Computed values

triclinic MnFe6In4AlO18 [P1, No. 1] | r²SCAN+U+rVV10 | ΔEf -1.9 eV/atom
BiAsS3 [P21] | r²SCAN+rVV10 | atomic volume 25 Å3/atom
tetragonal Ni2Pd3 [P4/mmm, No. 123] | r²SCAN+DMFT at 600 K with a fixed double counting, paramagnetic | energy gap from paramagnetic DMFT 0.0 eV | maximum DMFT instantaneous local moment √⟨m_z²⟩ 1.06 μ_B | largest dynamically screened local magnetic moment along a single axis in the paramagnetic phase (DMFT) 0.63 μ_B
cubic Li6MnN4 [P-43m, No. 215] | r²SCAN | modulus of rigidity (G) 44 GPa | E-modulus 110 GPa
monoclinic TiRu2 [P21/m, No. 11] | r²SCAN | ρ 9.77 g cm⁻³ | formation energy ΔEcp relative to the most competing phases 48 meV per atom | energy of cohesion 6.27 eV/atom | DOS(EF) 0.48 per eV per atom
CaBi(PO4)Cl2 [P-1] | HSE | calculated band gap Eg 4.5 eV
cubic Fe3Ni24Ge4Sb [Pm-3m, No. 221] | r²SCAN | atomic volume 11 Å3/atom
monoclinic Y2CuHfO6 [C2/m, No. 12] | r²SCAN | magnetic moment per atom 0.0 μ_B/atom